When CaSn(SO4)2 (space group P-3m1) is calculated with r2SCAN + spin-orbit coupling, the valence-band spin splitting Δ$_{v}$ is 0.00 meV, the valence-band spin-splitting strength α$_{v}$ is 0.00 eV Å, the SOC-induced conduction-band spin splitting is 0.00 meV and the conduction-band spin-splitting constant α is 0.00 eV Å. When Li$_{2}$PbGeSe$_{4}$ (space group No. 8) is calculated with r2SCAN + spin-orbit coupling, the valence-band spin splitting Δ$_{v}$ is 4 meV, the valence-band spin-splitting strength α$_{v}$ is 0.13 eV Å and the SOC-induced conduction-band spin splitting is 890 meV. We ran r2SCAN + spin-orbit coupling on CsLiSnS2 (space group C2/m) and found that its valence-band spin splitting Δ$_{v}$ is 0.00 meV, its valence-band spin-splitting strength α$_{v}$ is 0.00 eV Å, its SOC-induced conduction-band spin splitting is 0.00 meV and its conduction-band spin-splitting constant α is 0.00 eV Å. When calcium pyrovanadate (space group No. 12) is calculated with r2SCAN + spin-orbit coupling, the valence-band spin splitting Δ$_{v}$ is 0.00 meV, the valence-band spin-splitting strength α$_{v}$ is 0.00 eV Å, the SOC-induced conduction-band spin splitting is 0.00 meV and the conduction-band spin-splitting constant α is 0.00 eV Å. When Ba$_{3}$Be$_{2}$O$_{5}$ (space group No. 14) is calculated with r2SCAN + spin-orbit coupling, the valence-band spin splitting Δ$_{v}$ is 0.00 meV, the valence-band spin-splitting strength α$_{v}$ is 0.00 eV Å, the SOC-induced conduction-band spin splitting is 0.00 meV and the conduction-band spin-splitting constant α is 0.00 eV Å. When elemental fluorine (space group No. 64) is calculated with r2SCAN + spin-orbit coupling, the valence-band spin splitting Δ$_{v}$ is 0.00 meV, the valence-band spin-splitting strength α$_{v}$ is 0.00 eV Å, the SOC-induced conduction-band spin splitting is 0.00 meV and the conduction-band spin-splitting constant α is 0.00 eV Å. We ran r2SCAN + spin-orbit coupling on La$_{2}$AlRhO$_{6}$ (space group No. 225) and found that its valence-band spin splitting Δ$_{v}$ is 0.00 meV, its valence-band spin-splitting strength α$_{v}$ is 0.00 eV Å, its SOC-induced conduction-band spin splitting is 0.00 meV and its conduction-band spin-splitting constant α is 0.00 eV Å. We ran r2SCAN + spin-orbit coupling on BaMgBiI (space group No. 166) and found that its valence-band spin splitting Δ$_{v}$ is 0.00 meV, its valence-band spin-splitting strength α$_{v}$ is 0.00 eV Å, its SOC-induced conduction-band spin splitting is 0.00 meV and its conduction-band spin-splitting constant α is 0.00 eV Å. We ran r2SCAN + spin-orbit coupling on Rb$_{2}$PbZnF$_{6}$ (space group No. 225) and found that its valence-band spin splitting Δ$_{v}$ is 0.00 meV, its valence-band spin-splitting strength α$_{v}$ is 0.00 eV Å, its SOC-induced conduction-band spin splitting is 0.00 meV and its conduction-band spin-splitting constant α is 0.00 eV Å. We ran r2SCAN + spin-orbit coupling on CaOBr2 (space group Cm) and found that its valence-band spin splitting Δ$_{v}$ is 0.00 meV, its valence-band spin-splitting strength α$_{v}$ is 0.09 eV Å, its SOC-induced conduction-band spin splitting is 0.00 meV and its conduction-band spin-splitting constant α is 0.07 eV Å. We ran r2SCAN + spin-orbit coupling on Cs$_{2}$KTaPo$_{4}$ (space group No. 121) and found that its valence-band spin splitting Δ$_{v}$ is 4 meV, its valence-band spin-splitting strength α$_{v}$ is 0.16 eV Å, its SOC-induced conduction-band spin splitting is 5 meV and its conduction-band spin-splitting constant α is 0.18 eV Å. We ran r2SCAN + spin-orbit coupling on C$_{11}$H$_{16}$N$_{2}$O$_{4}$S (space group No. 4) and found that its valence-band spin splitting Δ$_{v}$ is 0.00 meV and its SOC-induced conduction-band spin splitting is 0.00 meV. When gallium orthoarsenate (space group No. 109) is calculated with r2SCAN + spin-orbit coupling, the valence-band spin splitting Δ$_{v}$ is 0.00 meV and the SOC-induced conduction-band spin splitting is 0.00 meV. When Ca$_{2}$LaPaN$_{4}$ (space group No. 10) is calculated with r2SCAN + spin-orbit coupling, the valence-band spin splitting Δ$_{v}$ is 0.00 meV, the valence-band spin-splitting strength α$_{v}$ is 0.00 eV Å, the SOC-induced conduction-band spin splitting is 0.00 meV and the conduction-band spin-splitting constant α is 0.00 eV Å. When AlP3O9 (space group Cc) is calculated with r2SCAN + spin-orbit coupling, the valence-band spin splitting Δ$_{v}$ is 0.00 meV and the SOC-induced conduction-band spin splitting is 0.00 meV. We ran r2SCAN + spin-orbit coupling on zavaritskite (bismuth oxide fluoride) (space group No. 129) and found that its valence-band spin splitting Δ$_{v}$ is 0.00 meV, its valence-band spin-splitting strength α$_{v}$ is 0.00 eV Å, its SOC-induced conduction-band spin splitting is 0.00 meV and its conduction-band spin-splitting constant α is 0.00 eV Å. When KSb$_{3}$O$_{4}$Br$_{2}$ (space group No. 38) is calculated with r2SCAN + spin-orbit coupling, the valence-band spin splitting Δ$_{v}$ is 15 meV, the SOC-induced conduction-band spin splitting is 44 meV and the conduction-band spin-splitting constant α is 0.61 eV Å. When Na$_{3}$ZnIn$_{3}$Cl$_{8}$ (space group No. 166) is calculated with r2SCAN + spin-orbit coupling, the valence-band spin splitting Δ$_{v}$ is 0.00 meV, the valence-band spin-splitting strength α$_{v}$ is 0.00 eV Å, the SOC-induced conduction-band spin splitting is 0.00 meV and the conduction-band spin-splitting constant α is 0.00 eV Å. When C$_{15}$H$_{9}$Br$_{2}$NO$_{3}$ (space group No. 2) is calculated with r2SCAN + spin-orbit coupling, the valence-band spin splitting Δ$_{v}$ is 0.00 meV, the valence-band spin-splitting strength α$_{v}$ is 0.00 eV Å, the SOC-induced conduction-band spin splitting is 0.00 meV and the conduction-band spin-splitting constant α is 0.00 eV Å. When Cs2SnAs2 (space group Ibam) is calculated with r2SCAN + spin-orbit coupling, the valence-band spin splitting Δ$_{v}$ is 0.00 meV, the valence-band spin-splitting strength α$_{v}$ is 0.00 eV Å, the SOC-induced conduction-band spin splitting is 0.00 meV and the conduction-band spin-splitting constant α is 0.00 eV Å. We ran r2SCAN + spin-orbit coupling on beta-vanadium oxyphosphate and found that its valence-band spin splitting Δ$_{v}$ is 0.00 meV, its valence-band spin-splitting strength α$_{v}$ is 0.00 eV Å, its SOC-induced conduction-band spin splitting is 0.00 meV and its conduction-band spin-splitting constant α is 0.00 eV Å. When NbRuCuSn (space group No. 216) is calculated with r2SCAN + spin-orbit coupling, the valence-band spin splitting Δ$_{v}$ is 0.00 meV, the SOC-induced conduction-band spin splitting is 0.00 meV and the conduction-band spin-splitting constant α is 0.06 eV Å. We ran r2SCAN + spin-orbit coupling on lead titanium oxide (space group No. 11) and found that its valence-band spin splitting Δ$_{v}$ is 0.00 meV, its valence-band spin-splitting strength α$_{v}$ is 0.00 eV Å, its SOC-induced conduction-band spin splitting is 0.00 meV and its conduction-band spin-splitting constant α is 0.00 eV Å. We ran r2SCAN + spin-orbit coupling on ScAlF6 (space group R-3) and found that its valence-band spin splitting Δ$_{v}$ is 0.00 meV, its valence-band spin-splitting strength α$_{v}$ is 0.00 eV Å, its SOC-induced conduction-band spin splitting is 0.00 meV and its conduction-band spin-splitting constant α is 0.00 eV Å. When K$_{3}$Cu$_{3}$Ta$_{2}$S$_{8}$ (space group No. 15) is calculated with r2SCAN + spin-orbit coupling, the valence-band spin splitting Δ$_{v}$ is 0.00 meV, the valence-band spin-splitting strength α$_{v}$ is 0.00 eV Å, the SOC-induced conduction-band spin splitting is 0.00 meV and the conduction-band spin-splitting constant α is 0.00 eV Å. We ran r2SCAN + spin-orbit coupling on KBaTaS4 (space group P21/m) and found that its valence-band spin splitting Δ$_{v}$ is 0.00 meV, its valence-band spin-splitting strength α$_{v}$ is 0.00 eV Å, its SOC-induced conduction-band spin splitting is 0.00 meV and its conduction-band spin-splitting constant α is 0.00 eV Å. When C$_{6}$H$_{16}$Br$_{4}$N$_{2}$Pb (space group No. 14) is calculated with r2SCAN + spin-orbit coupling, the valence-band spin splitting Δ$_{v}$ is 0.00 meV, the valence-band spin-splitting strength α$_{v}$ is 0.00 eV Å, the SOC-induced conduction-band spin splitting is 0.00 meV and the conduction-band spin-splitting constant α is 0.00 eV Å. When CaSn2O4 (space group Imma) is calculated with r2SCAN + spin-orbit coupling, the valence-band spin splitting Δ$_{v}$ is 0.00 meV, the valence-band spin-splitting strength α$_{v}$ is 0.00 eV Å, the SOC-induced conduction-band spin splitting is 0.00 meV and the conduction-band spin-splitting constant α is 0.00 eV Å. We ran r2SCAN + spin-orbit coupling on Cs$_{4}$SeF$_{2}$ (space group No. 63) and found that its valence-band spin splitting Δ$_{v}$ is 0.00 meV, its valence-band spin-splitting strength α$_{v}$ is 0.00 eV Å, its SOC-induced conduction-band spin splitting is 0.00 meV and its conduction-band spin-splitting constant α is 0.00 eV Å. When Cs$_{5}$OCl$_{2}$F (space group No. 36) is calculated with r2SCAN + spin-orbit coupling, the valence-band spin splitting Δ$_{v}$ is 0.00 meV and the SOC-induced conduction-band spin splitting is 0.00 meV. We ran r2SCAN + spin-orbit coupling on InBr$_{2}$F (space group No. 71) and found that its valence-band spin splitting Δ$_{v}$ is 0.00 meV, its valence-band spin-splitting strength α$_{v}$ is 0.00 eV Å, its SOC-induced conduction-band spin splitting is 0.00 meV and its conduction-band spin-splitting constant α is 0.00 eV Å. When NaGaSi$_{2}$O$_{6}$ (space group No. 15) is calculated with r2SCAN + spin-orbit coupling, the valence-band spin splitting Δ$_{v}$ is 0.00 meV, the valence-band spin-splitting strength α$_{v}$ is 0.00 eV Å, the SOC-induced conduction-band spin splitting is 0.00 meV and the conduction-band spin-splitting constant α is 0.00 eV Å.